Simulation summary

| formula | space group | system | functional | remark | result |
|---|---|---|---|---|---|
| alpha-aluminum(III) oxide | - | platinum interstitial (Ptᵢ), charge -1, spin 1/2, about C1 symmetry, nucleus: Pt with 3 O at 2.15 to 2.24 Å and 4 Al at 2.29 to 2.31 Å, part of the defect and with the most spin | HSE06 | transition-metal guests' couplings missed their lab check; this charge is never the stable one | isotropic hfcc for ¹⁹⁵Pt 18721 MHz; anisotropic ¹⁹⁵Pt hyperfine coupling constant b (A∥ = a + 2b) 90.3 MHz |
| rutile titanium(IV) oxide | P4₂/mnm | platinum-on-titanium substitution (Pt_Ti), charge -1, spin 1/2, about D2h symmetry, nucleus: Pt with 6 O at 2.02 to 2.08 Å, part of the defect and with the most spin | HSE06 | transition-metal guests' couplings missed their lab check; much of the isotropic part may be the PAW potential's error; the orbital term is left out, and may be large | isotropic hfcc for ¹⁹⁵Pt -403 MHz |